[r2SCAN+rVV10] eulytine (Bi4Si3O12): energy separation to the next conduction band at the CBM = 0.03 eV, smallest separation ΔE_min to the next band for near-edge hole states = 0.00 eV, smallest principal effective mass of holes = 1.80 m0, highest hole effective mass in any crystal direction = 1.80 m0, magnitude of the exchange splitting of the valence band edge = 0.00 eV, energy separation between the highest and second-highest valence bands at the VBM k-point = 0.00 eV